DFT results

With CHGNet 0.3.0 (machine-learned potential), we obtain for Na₂NiPbO₄ (space group P2/m, No. 10) a shear modulus (Hill average) of 34.54 GPa, a Young's modulus (Hill average) of 90.40 GPa, a Poisson's ratio (Hill average) of 0.308, a longitudinal speed of sound in a polycrystal of 4.461 km/s, a transverse speed of sound in a polycrystal of 2.348 km/s and an elastic Debye temperature of 337.2 K. With r2SCANh, we obtain for Ta2VO6 (space group P42/mnm) (+2% biaxial strain in the (001) plane) (remark: not the ground state) an onset of strong absorption (10 per μm) of 1.810 eV, a reflectance at 589 nm of 25.28 %, a refractive index at 589 nm of 2.766, an extinction coefficient at 589 nm of 0.790, a refractive index at 193 nm of 2.382 and an extinction coefficient at 193 nm of 1.170. Calculations on CsK₂InBr₄ (space group I4/mmm, No. 139) (at 2 GPa) with r2SCAN-L yield a volume of 35.6 Å³/atom. Calculations on 4H-SnS2 (space group P63mc) (+2% uniaxial strain along [11-20], other dimensions held) with rev-vdW-DF2 yield a median energy of the optical transitions of 4.757 eV, an energy relative to the unstrained cell of 3.135 meV/atom and a uniaxial stress, positive in tension of 2.243 GPa. With GGA-PBEsol, we obtain for ordered Al₀.₇₅Ga₀.₂₅O (space group C2, No. 5) (+1% biaxial strain in the (001) plane) a volume of 13.1 Å³/atom. Calculations on Fr₂AsOF₅ (space group I4mm, No. 107) (at 4.5 GPa) with r2SCAN+D3(BJ) yield a volume of 18.3 Å³/atom. Calculations on CuCr₄AlSe₈ (space group F4̄3m, No. 216) with mBJ yield a net moment of 0.86 μB/atom. With MACE-MPA-0+D3(BJ) (machine-learned potential), we obtain for SiS₂ (space group P4₂/nmc, No. 137) (on the lattice of GeS2) (remark: doubtful: a control may not isolate what it is meant to, or may not be quite as described) a shear modulus (Hill average) of 14.49 GPa, a Young's modulus (Hill average) of 34.41 GPa, an elastic constant C11 of 104.1 GPa, an elastic constant C12 of -0.84 GPa, an elastic constant C13 of 4.87 GPa and an elastic constant C44 of 7.52 GPa. With rev-vdW-DF2, we obtain for rock-salt GeS (at 2 GPa) (remark: doubtful) an elastic constant C12 of 9.45 GPa and a Poisson's ratio (Hill average) of 0.209. Calculations on GaSF (space group P3m1) (at 1 GPa) with vdW-DF2 yield a theoretical smallest direct gap of 2.633 eV. Calculations on Co₃Ga (space group Immm, No. 71) with r²SCAN yield a net moment of 1.28 μB/atom. With SevenNet-0 (machine-learned potential), we obtain for Ga₅Al₂P₃Sb₄ (space group R3m, No. 160) a shear modulus (Hill average) of 16.99 GPa, a Young's modulus (Hill average) of 45.46 GPa, an elastic constant C11 of 73.25 GPa, an elastic constant C12 of 34.01 GPa, an elastic constant C13 of 29.77 GPa and an elastic constant C33 of 87.60 GPa. Calculations on PdAu₆Ga (space group I4/mmm, No. 139) with GGA-PBEsol yield a bulk modulus of 167 GPa. Calculations on La₂Ga₂In₂O (space group I4/mmm, No. 139) with GGA-PBEsol yield a bulk modulus of 49 GPa. With HSE, we obtain for PuRhIn (space group P6̄2m, No. 189) (remark: not the ground state) a net moment of 1.77 μB/atom. With SCAN+rVV10, we obtain for BaTaRhO₆ (space group P312, No. 149) a volume of 15.2 Å³/atom. Calculations on SnZrSe₄ (space group C2/m, No. 12) with r2SCAN+rVV10 yield a volume of 26.6 Å³/atom. Calculations on MnFe3Ni12 (space group P4/mmm) (+1% uniaxial strain along [110]) with r²SCAN yield a volume of 11.0 Å³/atom. Calculations on Mg₆RhPt₅ (space group Cmmm, No. 65) with GGA-PBEsol yield a density of states within about 0.4 eV of the Fermi level of 0.266 states/eV per atom. Calculations on K₂GeBr₆ (space group I4/m, No. 87) with GGA-PBEsol (remark: doubtful) yield a hole mass (harmonic mean over directions) of 1.308 m_e. Calculations on Co₃AgPt₂Sb₆ (space group R3̄, No. 148) with PET-OMat-S (machine-learned potential) yield a lowest optical phonon at the zone centre (negative if imaginary) of 70.11 cm⁻¹. Calculations on La₂PbI₂ (space group R3̄m, No. 166) (+1% biaxial strain in the (001) plane, other dimensions held) with M05-2X yield a theoretical band gap of 2.81 eV. With HSE, we obtain for Rh5Al3 (space group Cmmm) (-1% biaxial strain in the (010) plane) a theoretical band gap of 0.00 eV. With HSE06+D3, we obtain for C₁₆H₁₁BrO (space group P2₁/c, No. 14) (at 1 GPa) a theoretical band gap of 2.63 eV.